Ni2 Sc1 Zn1 (110) (P4/mmm, no. 123), 11.0 Å film by DFT-HSE06 -> electronic density of states near the Fermi level (within about 0.2 eV) 0.340 states/eV per atom
Zn10S2TeSe7 (C2), middle pair by DFT-PBEsol (remark: doubtful: the cell, or its vacuum, may be too small for this result) -> defect–defect interaction energy (negative if attractive) -0.019 eV
Ta6Ru7 (R-3m), (10-11) surface, 13.1 Å film by DFT-r2SCAN -> surface energy per unit area 2.66 J/m2
Co1 Fe1 Ga4 Ru2 (I4mm, no. 107) by DFT-PBEsol -> net magnetization 0.13 μB per atom
ordered Ge₀.₇₅Si₀.₂₅ (110) (I4̄2d, no. 122), 4.0 Å film, hydrogen-capped by r2SCAN+D3(BJ) -> calculated direct band gap 2.407 eV
Al4 Cr1 Pt2 (C2/m, no. 12), Si_Al (11-fold site), 1 in 24 by MS-B86bl (remark: doubtful: it includes the strain energy of another functional's geometry) -> energy of substitution 1.01 eV
Ag3TeSe3Br (R3m), Sb substituting for Se, 1 in 12 by DFT-PBEsol -> energy of substitution 0.90 eV
ordered Ta₁.₅Nb₀.₅VC₃ (P3m1, no. 156), neutral Va_C (site 4 of 6), 48-atom cell by r2SCAN+D3(BJ) -> electronic density of states near the Fermi level (within about 0.4 eV) 0.398 states/eV per atom
H5 Mn1 Rb3 (I4/mcm, no. 140), neutral Va_H (1-fold site), 36-atom cell by r2SCAN+rVV10 (remark: not the ground state; doubtful: the run may have ended in a false, metastable or unconverged electronic or spin state) -> total spin magnetic moment of the cell 19 Bohr magnetons
Ag1 Cu1 La2 (010) (Pmn2₁, no. 31), 7.5 Å film by DFT-PBEsol -> surface energy per unit area 1.03 J/m2
WRuCu2Al6 (C2), Au substituting for Cu (14-fold site), 1 in 6 by BEEF-vdW -> electronic density of states near the Fermi level (within about 0.4 eV) 0.460 states/eV per atom
Mg6TiO8 (Fm-3m), Ga substituting for Mg, 16.7% Ga by LDA+SOC (remark: doubtful) -> total spin magnetic moment of the cell 0.270 Bohr magnetons, max. atomic spin moment ms 0.228 Bohr magnetons, largest magnitude of the atomic orbital moment μL 0.006 Bohr magnetons